[r2SCAN with HSE06's shift] glassy AlSiYBON (17.5 at.% Al, 14.8 at.% Si, 4.7 at.% Y, 1.9 at.% B, 52 at.% O and 9.2 at.% N) (remark: a learned potential made the glass): computed Eg (Tauc) = 5.52 eV, n(633 nm) = 1.714
[r2SCAN with HSE06's shift] glassy S-As-Ge (26 at.% As and 18 at.% Ge, balance S) (remark: a learned potential made the glass; this method failed a lab check: Tauc gap, between like materials): computed Eg (Tauc) = 2.08 eV